First-principles data

hafnium nitride Hf3N4 (I-43d)
functional: LDA
V/N: 14.8 Å3/atom

Ge2 Te5 Ti2 (P-3m1)
functional: PBE
calculated band gap: 0.00 eV

La2 Mo1 Sb1 Se2 (P-4m2), in the La2MoSbTe2 lattice
functional: PBE
near-Fermi-level density of states (DOS, window half-width ≈ 0.2 eV): 0.951 states/eV per atom

Bi1 Sb3 Te6, 2D slab
functional: PW91
harmonic average of the effective mass of holes over crystal directions: 0.634 m0